According to HSE06 hybrid DFT, a boron atom occupying a sulfur lattice site in CdI2-type hafnium disulfide has a minimum B–Hf interatomic distance in charge state -2 of 2.23 Å and a magnitude of the B displacement from its lattice site for defect charge -2 of 0.26 Å.